First-principles data

crystal	space group	case	theory	remark	result
α-cristobalite SiO2(101) with 4.9 single silanols per nm²	-	etch step (*O)3Si(SH) + H2O(g) → (*O)2Si(OH)(SH) + *OH (H2O breaking the Si-O back bond), 1.63 nm² cell	transition-state theory on HSE06-D3(BJ)//r2SCAN+rVV10 with a CCSD(T) cluster correction	r2SCAN+rVV10 missed its lab check on barriers	log10(r/s⁻¹) for barrier crossing per vacant site from the gas at 1 Torr and 25 °C -22.6; log10(r/s⁻¹) for barrier crossing per vacant site from the gas at 1 Torr and 250 °C -12.2; log10(r/s⁻¹) for barrier crossing per vacant site from the gas at 1 Torr and 600 °C -6.6; log10 of the forward rate constant (s⁻¹) at 25 °C, starting from the adsorbed reactant -20.7; log10 of the forward rate constant (s⁻¹) at 250 °C, starting from the adsorbed reactant -7.0; log10 of the forward rate constant (s⁻¹) at 600 °C, starting from the adsorbed reactant 0.3
RuCl2(CO)3 + Si2H6 → RuHCl(CO)3 + SiH3SiH2Cl ligand-exchange transition state in the gas phase	-	singlet path	ωB97X-D3(BJ)	-	imaginary frequency ν‡ (absolute value) 113 cm-1; r(Ru–Si) for the extra bond linking the two reactants 2.92 Å; Mayer bond order of the additional Ru–Si bond between the two reactants 0.18; r(Cl–Si) for the extra bond linking the two reactants 2.64 Å; Mayer bond order of the additional Cl–Si bond between the two reactants 0.33; total Hirshfeld charge of the reactant 1 fragment 0.09 e
Cu	Fm-3m	free-standing 3.1 nm thick (111) film, 15 atomic layers, 300 K, current along [1-21]	PBEsol on rescaled r2SCAN geometries	not checked against measurements	ballistic-limit G/W (chemical potential shift Δμ = -0.2 eV) 42.9 G₀/nm; ballistic-limit G/W (chemical potential shift Δμ = -0.1 eV) 43.2 G₀/nm; ballistic-limit G/W (chemical potential shift Δμ = +0.1 eV) 43.8 G₀/nm; ballistic-limit G/W (chemical potential shift Δμ = +0.2 eV) 43.8 G₀/nm
aqueous [Cu(CN)3]²⁻ ion	-	trigonal planar, singlet, ligand bound by 3 C; ligand, in any protonation state: cyanide	ωB97M-V/SMD//B3LYP-D4 with 12 explicit outer waters	-	total charge on the outer waters from IAO population analysis -0.38 e
product complex of the gas-phase protolysis Pt(acac)2 + HI → Pt(acac)I + Hacac	-	singlet; Hacac: acetylacetone (enol), acac: acetylacetonate	PBE0-D3(BJ)//ωB97X-D3(BJ)	not checked against measurements	298 K enthalpy referenced to the isolated reactants -74.5 kJ/mol
Si0.5Ge0.5(100)-(2×1):H surface (one H per dimer atom)	-	reaction Si-H* + SiMe3(NMe2) → Si-SiMe3* + HNMe2 (ligand exchange on a hydrogen-ended surface), 1.22 nm² cell	RPBE//r2SCAN+rVV10	not checked against measurements; one random arrangement of the alloy	activation energy with respect to the adsorbed reactant 1.57 eV; TS energy vs. separated reactants 1.92 eV; reverse activation energy from the adsorbed products 1.37 eV; max(Ej − Ei) over all states i and later states j of the reaction path, including the desorbed state 1.92 eV
cubic In2O3	-	Co dopant on an In site, charge 0, spin 2, on the In site with 6 O at a mean 2.18 Å, about S6 symmetry, nucleus: O with 1 Co at 2.06 Å and 3 In at 2.16 to 2.23 Å, 2.06 Å from the atom with the most spin, mean of 6 alike	hybrid DFT (HSE06)	-	principal component of A(¹⁷O) with the smallest absolute value -7.64 MHz; ¹⁷O A-tensor eigenvalue of intermediate magnitude -8.65 MHz; ¹⁷O A-tensor eigenvalue of largest magnitude -21.0 MHz; core spin-polarisation contribution to A_iso(¹⁷O) 3.90 MHz
gaseous RhOF⁺	-	doublet, cation of: fluorooxorhodium	B2GP-PLYP-D3(BJ)//ωB97X-D3(BJ)	spin-contaminated	electronic energy of the quartet relative to the doublet 0.61 eV
amorphous HfO2 with 6.7 OH/nm²	-	HfI4 adsorbed on a full inhibitor layer of aniline (bound by aniline + OH* → C6H6N* + H2O; 4.2 per nm²), 1.19 nm² cell, gas at 10 Pa	transition-state theory on ωB97M-V//r2SCAN+rVV10	not checked against measurements; one patch of a glass that a learned potential made; with estimated vibrations	log10 of the fractional coverage of physisorbed or chemisorbed intact molecules in equilibrium with the gas at 250 °C, not counting reactions -8.0
SiMe3(OEt) adsorbed on amorphous Al2O3 with 7.2 OH per nm²	-	coverage 0.90 per nm², intact	r2SCAN+rVV10	one small patch, and a learned potential made the glass; the surface is metastable, as it has a lower form	shortest O-Al bond length between adsorbate and surface 1.99 Å; largest-magnitude change in Si-O bond length on adsorption (signed) 0.081 Å; largest-magnitude change in C-O bond length on adsorption (signed) 0.044 Å
Si(100)-2×1 surface saturated with H–Si–Si–OH dimers, all oriented the same way within a row	-	C atom (in C5H8O2; bonded to H and 2 C) of reacted acetylacetone (enol) (inserted into a surface Si-Si bond), coverage 0.85 per nm²	HSE06 ΔSCF on r2SCAN+rVV10 geometries	not checked against measurements; other products may be lower	ΔBE(C 1s) vs. C bonded to H and 2 C in Hacac(g) -1.50 eV
aqueous oxidation of the Si-H bond of Si(SiH3)2F-H (a cluster model of silicon) by H2O2 with HF	-	3 further explicit waters, etchant at 1 mol/L, its parts already together, one-step oxidation	r2SCAN-D4/SMD//B3LYP-D4	this method missed its lab check; the change with temperature is unreliable	log10 of the reaction rate per bond in 1/s from the Eyring equation at 80 °C with the preassociated etchant complex at 1 M 2.3
Al_2 cluster on the clean GaN(10-10) surface	-	lowest flat-lying form	r2SCAN+rVV10	-	r_min(Al-Al) within the cluster 2.66 Å; shortest bond length to surface N 1.87 Å; Q_Bader of the cluster 2.01 e; sum of the Hirshfeld spin moments of the cluster atoms 0.0 μB; adhesion energy relative to the free cluster frozen in its supported geometry (positive = bound) 5.17 eV
aqueous [Ga(H2O)5-OH2]³⁺	-	before any attack on the bond shown by the dash	ωB97M-V/SMD//B3LYP-D4	continuum solvation is poor at so high a charge	Wiberg index of the scissile Ga–O bond to the leaving group 0.40; net atomic charge of the gallium centre from intrinsic atomic orbitals 1.45 e; IAO partial charge of the leaving oxygen atom -0.66 e; orbital energy of the HOMO -13.334 eV; LUMO eigenvalue (state may have diffuse character) 0.027 eV
phenol adsorbed on bare CoSi2(111), ending in a Si-Co-Si trilayer	-	coverage 0.91 per nm², intact	rev-vdW-DF2	not checked against measurements	adsorption energy (negative if bound) -0.59 eV
InGaZnO4	P2/m	O monovacancy next to a N dopant on an O site, with its cations ordered, on the O site with 2 Ga + 2 Zn neighbours at a mean 1.99 Å and the O site with 2 Ga + 2 Zn neighbours at a mean 1.99 Å, net spin 1 μB at charge +2 and 0 μB at charge +1, in a metastable form at charge +2	hybrid DFT (HSE06)	the pair isn't bound at some charges; such barriers missed their lab check, and real ones can be far lower	classical barrier to electron trapping by the defect in charge state +2, from configuration-coordinate curves 0.47 eV; non-radiative electron-capture barrier by Marcus theory, starting from charge state +2 0.64 eV; height of the crossing point above the initial-state minimum in the configuration coordinate diagram, hole capture at q = +1 0.03 eV; activation barrier for capture of a hole at charge +1, Marcus model 0.04 eV
a-In–Ga–Zn–O with cation ratio In:Ga:Zn = 1:3:6	-	O atom (neighbours Ga at 1.86 Å (which has 3 O), Ga at 1.87 Å (4 O), Zn at 1.95 Å (5 O); 3.17 Å from the defect) at an O vacancy (charge +1; the missing O was bonded to 1 In, 1 Ga and 1 Zn; nearest metals Ga at 2.1 Å, In at 2.1 Å, Zn at 2.5 Å, Zn at 3.2 Å and Ga at 3.4 Å)	HSE06 on r2SCAN geometries	not checked against measurements; a learned potential made the glass; this form is never the stable one in HSE06	A_iso(¹⁷O) -56.3 MHz; principal value of A(¹⁷O) with the smallest magnitude -49.7 MHz; ¹⁷O hyperfine tensor eigenvalue of second-largest magnitude -50.0 MHz; ¹⁷O hyperfine tensor eigenvalue of greatest magnitude -69.1 MHz
gaseous Ru(O2CH)⁻	-	quintet, anion of: (formato)ruthenium	PBE0-D3(BJ)//ωB97X-D3(BJ)	the triplet is spin-contaminated, so the true gap may differ much	ΔE_elec(triplet − quintet) 0.38 eV
t-phase (P42/nmc) HfO2 with Y and Ce dopants on 6.25% and 3.12% of the cation sites and compensating vacancies on 1.56% of the O sublattice	-	stress-free, one quasi-random Hf29Y2CeO63 cell	HSE06 on r2SCAN+rVV10 geometries	the same calculation in r2SCAN+rVV10 missed its lab check	energy relative to the polar o-phase (Pca2_1) 31.9 meV per formula unit
ZrO2 (polar orthorhombic Pca2₁) doped with La on 6.25% of the cation sublattice and charge-balanced by vacancies on 1.56% of O sites	-	stress-free, one quasi-random Zr30La2O63 cell	hybrid DFT (HSE06)	not checked against measurements	calculated energy gap (counting any defect levels) 4.98 eV
reaction SiH3CH3* → SiH2CH3* + H* on Si-terminated ZrSi2(021) (axes c < a < b)	-	-	RPBE//rev-vdW-DF2	DFT didn't follow the whole path; the reactant is unbound in this method, so this means little	activation barrier relative to the adsorbed reactant 0.31 eV
GaAs	F-43m	in tension along [211], other stresses relaxed	DFT (r2SCAN)	-	strain energy at 15% tensile strain 157.0 meV/atom; strain energy at 17.5% tensile strain 201.7 meV/atom; strain energy at 20% tensile strain 246.5 meV/atom; strain energy at 22.5% tensile strain 287.9 meV/atom
gaseous V(OH)4⁻	-	triplet, anion of: tetrahydroxovanadium	r2SCAN-D4//ωB97X-D3(BJ)	the singlet is spin-contaminated, so the true gap is probably about twice this	singlet–triplet splitting ΔEST (singlet minus triplet, no ZPE) 0.60 eV
a single W adatom on Ru(0001) with a quarter monolayer of Cl	-	-	RPBE	the same calculation in r2SCAN+rVV10 missed its lab check on metal adatoms; the adatom is metastable, as it's lower once it enters or rearranges the surface; the added element's arrangement is assumed	Eb of the adatom relative to the free atom (negative = bound) -5.151 eV
aqueous cleavage of the Si-Cl bond of Si(OSiH3)2(OH)-Cl (a cluster model of SiO2 with leftover Cl) by HF	-	3 further explicit waters, etchant at 1 mol/L, associative path	PBE0-D3(BJ)/SMD//B3LYP-D4	this method missed its lab check	Gibbs free energy of association of the separated reactants into the reactant complex at 25 °C 19.2 kJ/mol; Gibbs free energy of the first transition state (Si-F bond formation and 2 H transfers) relative to the separated reactants at 25 °C 49.4 kJ/mol; Gibbs energy of the addition intermediate at 25 °C measured from the isolated reactants 28.9 kJ/mol; G(product complex) − G(separated reactants) at 25 °C -24.1 kJ/mol
normal spinel MgAl2O4	-	La dopant on an Al site	r2SCAN with HSE06 band edges + a polaron self-interaction correction	-	zero-phonon line (ZPL) for electron capture at q = +1 6.01 eV; relaxation energy for electron capture in charge state +1 0.84 eV; mean phonon energy Eph for capture of an electron by the +1 charge state 75 meV; lower bound on the electron–phonon coupling strength (Huang–Rhys S) for electron capture at defect charge +1 11.2; classical activation energy for non-radiative electron capture by a centre of charge +1 7.91 eV; full width at half maximum of the emission band at room temperature for electron capture at charge +1 0.63 eV
layered hexagonal (held flat) ZnO	-	clamped to the wurtzite phase's (0001) plane at -3% biaxial strain	DFT (r2SCAN)	not checked against measurements	cell parameter a 3.138 Å; cell length c 5.165 Å
surface reaction SiF2I2* → SiF2I* + I* on the Ni-terminated δ-Ni2Si(100) surface (axes b < a < c)	-	-	RPBE//rev-vdW-DF2	not checked against measurements; a bond is so stretched that an adsorbate may be little more than its pieces	reaction energy at infinite separation of the adsorbed species -1.69 eV
pseudomorphic Au on bare ZrN(100)	-	-	r2SCAN+rVV10	-	equibiaxial mismatch strain εxx = εyy relative to the film's own fcc (100) (tensile > 0) 11.6 %; lattice mismatch strain of the film against bcc (100) at the same volume per atom (positive if the film is stretched) -0.6 %
elementary step SiI4* + * → SiI3* + I* on tetragonal MoSi2(112) with Si termination	-	-	RPBE//rev-vdW-DF2	the saddle is mainly another motion than the bond's breaking	apparent activation barrier, referenced to the gas-phase reactant -0.11 eV
RuSi	Pm-3m	free-standing 0.76 nm thick (111) film, 9 atomic layers, both faces Si-terminated, 300 K, current along [10-1]	DFT (r2SCAN)	not checked against measurements	ballistic-limit G/W (chemical potential shift Δμ = -0.2 eV) 7.63 G₀/nm; ballistic-limit G/W (chemical potential shift Δμ = -0.1 eV) 6.98 G₀/nm; ballistic-limit G/W (chemical potential shift Δμ = +0.1 eV) 6.08 G₀/nm; ballistic-limit G/W (chemical potential shift Δμ = +0.2 eV) 4.44 G₀/nm
intermediate in the aqueous cleavage of the Si-O bond of Si(CH3)-O at a corner of the cage Si4O6, whose other corners bear H (a cluster model of a low-k organosilicate) by HF	-	3 further explicit waters, etchant at 1 mol/L, associative path; at this point: adduct	B3LYP-D4/C-PCM	-	r(Si–O_leaving) 1.720 Å; silicon–fluorine distance in the new bond 1.802 Å; angle between the newly formed bond and the leaving-group bond 88 deg